DFT results

Q: What does LAK give for CdZrSeO₆ (P312)?
A: The electron effective mass m* is 0.37 m_0.

Task: estimate the DFT-PBEsol result for w-BN (P6₃mc) (uniaxial strain ε = -1.5% along [112̄0]).
Answer: lowest zone-center optical phonon frequency (negative if imaginary) 467.9 cm⁻¹, directionally averaged lattice thermal conductivity κ_L at 300 K 759.8 W/(m K), lattice thermal conductivity perpendicular to the c axis at 300 K 781.4 W/(m K), lattice thermal conductivity κ_L along c at 300 K 716.4 W/(m K) and average lattice thermal conductivity of the isotopically pure crystal at 300 K 1412 W/(m K)
As measured, unstrained BN (adamantine) has a thermal conductivity of 760 W/(m K) (single crystal, 298 K). As measured, unstrained BN (h-BN, P63/mmc) has a thermal conductivity of 602 W/(m K) (in the basal plane, 298 K, trilayer, uncertainty 247). As measured, unstrained BN (hexagonal (α-BN), P63/mmc) has a thermal conductivity of 2.9 W/(m K) (along c).

Q: What does DFT (r2SCAN) give for chalcopyrite Ga₀.₅Al₀.₅N?
A: The cell volume per atom is 10.9 Å³/atom.

Q: What does DFT-PBEsol give for CrB-type ZrNi?
A: The bulk modulus B_0 is 150 GPa.

Task: estimate the hybrid DFT (HSE06) result for Ti₂WCu (P4/mmm) (remark: doubtful: it includes the strain energy of another functional's geometry).
Answer: formation enthalpy 0.00 eV atom⁻¹

Q: What does hybrid DFT (HSE06) give for ordered Al₀.₂₅In₀.₂₅Ga₀.₅OF (Amm2)?
A: The electron effective mass m* is 0.35 m_0.

Q: What does DFT (r2SCAN) give for InGe₂Sb (I4̄2d)?
A: The D(E) averaged from about 0.2 eV below to about 0.2 eV above E_F is 0.020 states/eV per atom.

Task: estimate the SCAN+rVV10 result for Hf₃TaBi₂P₂ (P3m1).
Answer: cell volume per atom 20.2 Å³/atom

Task: estimate the DFT (LDA) result for BaCd₂AgZn (I4mm).
Answer: D(E) averaged from about 0.2 eV below to about 0.2 eV above E_F 0.652 states/eV per atom

Q: What does N12 give for CaScZn₄ (F4̄3m)?
A: The D(E) averaged from about 0.2 eV below to about 0.2 eV above E_F is 0.514 states/eV per atom.

Task: estimate the DFT-PBEsol result for ZrNbCSn (P3̄m1).
Answer: lowest zone-center optical phonon frequency (negative if imaginary) 74.33 cm⁻¹, e-ph resistivity at 300 K (I ∥ ab) 15.58 μΩ·cm, c-axis resistivity due to electron-phonon scattering at 300 K 59.95 μΩ·cm, λ 0.393 and electron mean free path λ (300 K) 8.195 nm

Q: What does DFT (r2SCAN) give for CdPb₂Sn₂Te₅ (Imm2)?
A: The cell volume per atom is 32.5 Å³/atom.

Q: What does DFT (r2SCAN) give for ordered Cd₀.₆Hg₀.₂Zn₀.₂S₀.₂Te₀.₈ (Cm)?
A: The calculated band gap E_g is 0.67 eV.

Task: estimate the vdW-DF3-opt2 result for InAl3P2Sb2 (Cm) (+1% biaxial strain in the (001) plane).
Answer: calculated smallest direct gap 1.018 eV

Task: estimate the hybrid DFT (HSE06) result for Ag₂CuSbO₄ (P1) (remark: doubtful).
Answer: calculated band gap E_g 0.39 eV

Task: estimate the SCAN+rVV10 result for CsN3 (R-3m) (remark: doubtful).
Answer: orientationally averaged effective hole mass (harmonic average) 2.222 m_0

Q: What does PET-OMAD-S (machine-learned potential) give for ordered Sn₀.₅Si₀.₅PbO₄ (C2/m)?
A: The polycrystalline shear modulus in the Voigt-Reuss-Hill approximation is 78.22 GPa, the aggregate Young's modulus Y (VRH) is 202.6 GPa, the ν_VRH is 0.295, the v_L (polycrystal) is 5.797 km s⁻¹, the aggregate shear-wave velocity V_S is 3.127 km s⁻¹ and the elastic-constant Debye temperature T_D is 454.9 K.

Task: estimate the PET-OMat-S (machine-learned potential) result for chalcopyrite CdGeP2 (I-42d) (-0.5% uniaxial strain along [001]).
Answer: elastic strain energy 0.092 meV atom⁻¹ and uniaxial stress σ (positive in tension) -0.265 GPa

Q: What does HISS give for CsSrBiBr₆ (P312) ((112̄0) in-plane biaxial strain of +1.6%)?
A: The calculated band gap E_g is 4.82 eV.

Q: What does PET-OMat-S (machine-learned potential) give for Ti3NbRu (R3m)?
A: The bulk modulus B_0 is 142 GPa.

Q: What does hybrid DFT (HSE06) give for Hg₂Pb₅S₄Se₃ (R3m) (remark: doubtful)?
A: The electron effective mass m* is 0.19 m_0.

Task: estimate the DFT (r2SCAN) result for AlB₂ (P6/mmm) (uniaxial strain ε = -1.2% along [112̄0]).
Answer: cell volume per atom 8.4 Å³/atom

Q: What does hybrid DFT (HSE06) give for NaIn3P2Te2 (P-4m2) (on the lattice of AgIn3P2Te2)?
A: The calculated band gap E_g is 1.55 eV.

Q: What does DFT (LDA) give for YCuTl₅ (P4/mmm) (remark: without LO-TO splitting)?
A: The highest-frequency Γ mode without LO–TO splitting is 151 cm⁻¹.

Task: estimate the HSE12s result for PdNiAs (P6̄2m).
Answer: cell volume per atom 13.4 Å³/atom

Task: estimate the SevenNet-0 (machine-learned potential) result for HfSi4C5 (P3m1) (remark: doubtful: the cell is unstable against strain in DFT).
Answer: bulk modulus B_0 208 GPa

Q: What does PET-OMAD-S (machine-learned potential) give for Cu3Au-type NbIr₃?
A: The bulk modulus B_0 is 304 GPa.

Task: estimate the HSE06+D3(BJ) result for SnGe5P6 (Cm) (at 3 GPa).
Answer: cell volume per atom 20.2 Å³/atom

Task: estimate the DFT (r2SCAN) result for KBaI₃ (Cmcm).
Answer: density 3.826 g/cm3, nearest-neighbor distance averaged over all atoms 3.459 Å, cell parameter a 4.917 Å, b lattice parameter 15.87 Å, lattice parameter c 12.40 Å and average bond length from Ba to its 6 closest atoms 3.446 Å

Q: What does DFT-PBEsol give for ScZr₃Sn₂ (P4̄m2)?
A: The C33 is 210.8 GPa, the C44 is 37.54 GPa, the direction-averaged Drude plasma frequency is 3.154 eV, the free-carrier plasma energy in the ab plane is 3.605 eV, the intraband plasma frequency ω_p (E ∥ c) is 1.961 eV and the bulk resistivity × MFP, directional mean is 15.98 10⁻¹⁶ Ω m².

Q: What does DFT (r2SCAN) give for Rh₅Cd (P4/mmm)?
A: The cell volume per atom is 14.5 Å³/atom.

Task: estimate the DFT-PBEsol result for La3CoSn (Pm-3m).
Answer: lowest zone-center optical phonon frequency (negative if imaginary) 60.33 cm⁻¹